{"compound": "orthorhombic Sr2Cu", "space_group": "Pnma", "method": "rev-vdW-DF2", "density of states within about 0.4 eV of the Fermi level [states/eV per atom]": 0.814}
{"compound": "Al3GaSb3As", "space_group": "R3m", "system": "neutral Al-on-As antisite, 32-atom cell", "method": "PBEsol", "remark": "doubtful: the moment doesn't fit the electron count, so bands are partly filled on this k-mesh", "net spin moment of the cell [μB]": 0.887, "largest spin moment on one atom [μB]": 0.053}
{"compound": "orthorhombic Rh2AgZn3", "space_group": "Cmmm", "system": "Ag_Zn× center (14-fold site), 24-atom cell, from the pure elements", "method": "r2SCAN+D3(BJ)+SOC", "formation energy [eV]": 1.35}
{"compound": "orthorhombic LuScMn4C4", "space_group": "F222", "method": "PBEsol", "remark": "doubtful: the cell and its end members may not have kept one structure", "energy of mixing from ScMn2C2 and LuMn2C2 in the Fddd structure [meV/atom]": 2.246}
{"compound": "tetragonal ordered In0.8Al0.2N (100)", "space_group": "I-4m2", "system": "6.9 Å film", "method": "LDA", "remark": "doubtful: the cells may differ in a second way, such as a distortion that only some of them made, so their differences needn't come from the stated change", "calculated smallest direct gap [eV]": 0.609}
{"compound": "Ni2GaP", "system": "thin film exposing the (010) face, about 8 Å thick (on the ordered crystal's own axes), with As for the outermost P", "method": "HISS+SOC", "calculated band gap [eV]": 0.00}
{"compound": "Heusler TiCu2Al", "system": "Ga_Ti center, 12.5% Ga", "method": "r²SCAN", "lattice constant a [Å]": 5.981, "mean distance from the doped site to its 8 nearest neighbours [Å]": 2.525, "change in volume per atom [%]": 0.040}
{"compound": "orthorhombic CoSe2", "space_group": "Pnnm", "system": "(010) surface, 8.6 Å film", "method": "LDA", "work function [eV]": 5.36}
{"compound": "triclinic Ti4FeCoIn2", "space_group": "P-1", "method": "r²SCAN", "density of states within about 0.4 eV of the Fermi level [states/eV per atom]": 0.802, "energy of mixing from Ti2CoIn and Ti2FeIn in the C2/m structure [meV/atom]": 5.321}
{"compound": "monoclinic NaSr2LaS4", "space_group": "P2/m", "system": "Na_La× center, 32-atom cell", "method": "r²SCAN", "mean outward shift of the defect site's first shell of neighbours [Å]": 0.098, "largest shift of a host atom [Å]": 0.110}
{"compound": "tetragonal CaRu2GeAs (100)", "space_group": "I4mm", "system": "6.3 Å film", "method": "r²SCAN", "density of states within about 0.2 eV of the Fermi level [states/eV per atom]": 0.680}
{"compound": "KMnF3", "system": "thin film exposing the (100) face, about 9 Å thick, with Br for the outermost F", "method": "HSE12", "largest spin moment on one atom [μB]": 4.460}
{"compound": "stannite Cu2HgGeS4", "space_group": "I-42m", "system": "Si_Hg center, 1 in 4", "method": "LDA", "remark": "doubtful: the moment doesn't fit the electron count, so bands are partly filled on this k-mesh", "net spin moment of the cell [μB]": 0.641, "largest spin moment on one atom [μB]": 0.086}
{"compound": "monoclinic KCeSiS4", "space_group": "P2_1/m", "system": "N_S center (site 2 of 3), 12.5% N", "method": "PBEsol", "net spin moment of the cell [μB]": 1, "largest spin moment on one atom [μB]": 0.746}
{"compound": "monoclinic PtSSe", "space_group": "Pm", "method": "rVV10", "volume [Å³/atom]": 20.6}
{"compound": "orthorhombic TiSi4C5", "space_group": "Imm2", "system": "v_Ti× center, 50-atom cell", "method": "HSE06", "mean outward shift of the defect site's first shell of neighbours [Å]": -0.162, "largest shift of a host atom [Å]": 0.692}
{"compound": "AgCu5Sn2", "space_group": "Pmm2", "method": "BEEF-vdW", "density of states within about 0.4 eV of the Fermi level [states/eV per atom]": 0.267}
{"compound": "tetragonal Y2RuCoSi2", "space_group": "P-4m2", "system": "v_Y× center, 24-atom cell, from the pure elements", "method": "WC", "remark": "doubtful: it includes the strain energy of another functional's geometry", "formation energy [eV]": 3.80}
{"compound": "monoclinic La4IrPdTe2", "space_group": "P2/m", "system": "v_Te× center (site 1 of 2), 32-atom cell, from the pure elements", "method": "optB88-vdW", "remark": "doubtful: it includes the strain energy of another functional's geometry", "formation energy [eV]": 3.54}
{"compound": "Pd8AgTe2", "space_group": "C2/m", "system": "(100) surface, 13.8 Å film", "method": "HSE06", "calculated band gap [eV]": 0.00}
{"compound": "hexagonal Mg3RhCu2In3 (10-10)", "space_group": "P-62m", "system": "6.6 Å film", "method": "r²SCAN", "mean distance to the nearest neighbour [Å]": 2.664, "distance between the film's outermost nuclei [Å]": 5.199, "shortest distance between two atoms [Å]": 2.599}
{"compound": "monoclinic BaSrGeAs2", "space_group": "P2_1", "method": "mBJ", "electron effective mass [m_e]": 0.58}
{"compound": "YPd4Zn8", "space_group": "C2/m", "system": "Cd substituting for Zn (12-fold site), 1 in 16", "method": "HSE06", "substitution energy [eV]": 0.41}
{"compound": "LaZrSi", "space_group": "P4/nmm", "system": "(100) surface, 8.5 Å film", "method": "PET-MAD-S 1.6 (machine-learned potential)", "surface energy [J/m2]": 1.36}
{"compound": "Co2Ni", "space_group": "I4/mmm", "system": "(100) surface, 3.7 Å film", "method": "r²SCAN", "magnetic moment [μB/atom]": 1.61}
{"compound": "orthorhombic B3N2P", "space_group": "C222", "system": "P_B× center (next to 3 N and 1 P), 24-atom cell", "method": "HISS", "calculated widest gap near the Fermi level [eV]": 2.886, "calculated gap between filled and empty levels [eV]": 2.886}
{"compound": "monoclinic TiTa2VSi8", "space_group": "C2", "system": "Va_Si× center (next to 2 Si, 4 Ta and 2 Ti), 36-atom cell", "method": "PBEsol", "density of states within about 0.4 eV of the Fermi level [states/eV per atom]": 0.424}
{"compound": "BaSrHfS4", "space_group": "Cmmm", "method": "HISS", "remark": "doubtful", "hole mass (harmonic mean over directions) [m_e]": 0.798}
{"compound": "IrSF", "system": "ultrathin sheet", "method": "LDA", "remark": "doubtful", "electron affinity [eV]": 4.10}
{"compound": "tetragonal CdGeN2 (110)", "space_group": "I-42d", "system": "6.9 Å film", "method": "vdW-DF-C09", "electron affinity [eV]": 4.46}
{"compound": "rhombohedral Au6Si", "space_group": "R-3", "method": "PBEsol+SOC", "density of states within about 0.4 eV of the Fermi level [states/eV per atom]": 0.305}
{"compound": "KRb2SnPbCl8", "space_group": "P-1", "method": "r²SCAN", "formation energy [eV/atom]": -1.64}